| formula | symmetry | theory | result | experiment |
|---|---|---|---|---|
| ZrTa2C2 | R-3m | DFT (r2SCAN) | calculated density 11.73 g/cm³; cohesive energy 8.20 eV/atom; DOS at the Fermi level 0.187 per eV per atom | - |
| Fe4CoGa2 | R-3m | DFT (r2SCAN) | calculated density 8.26 g/cm³; energy relative to competing phases 64 meV atom⁻¹; cohesive energy 4.25 eV/atom; DOS at the Fermi level 0.61 per eV per atom | - |
| Mg2Cr3SbS8 | R-3m, no. 166 | DFT (r2SCAN) | calculated density 3.44 g/cm³; energy relative to competing phases 62 meV atom⁻¹; cohesive energy 3.91 eV/atom | - |
| La2ZrO5 | Pnma, no. 62 | r²SCAN+rVV10 | calculated density 6.00 g/cm³; energy relative to competing phases 27 meV atom⁻¹; cohesive energy 7.38 eV/atom | - |
| chromium germanium telluride (CrGeTe3) | R-3, no. 148 | DFT (r2SCAN) | calculated density 5.65 g/cm³; energy relative to competing phases -53 meV atom⁻¹; cohesive energy 3.15 eV/atom | density 6.091 g/cm³ (trigonal, 293 K, calculated from X-ray cell) |
| Ca4Os6O19 | I23, no. 197 | DFT (r2SCAN) | calculated density 7.17 g/cm³; energy relative to competing phases 15 meV atom⁻¹; cohesive energy 5.61 eV/atom | - |
| BaCuScS3 | Cmcm | DFT (r2SCAN) | calculated density 4.43 g/cm³; energy relative to competing phases -67 meV atom⁻¹; cohesive energy 5.03 eV/atom | - |
| CsCrV2O7 | P2/c, no. 13 | r²SCAN+U | calculated density 4.52 g/cm³; energy relative to competing phases 14 meV atom⁻¹ | - |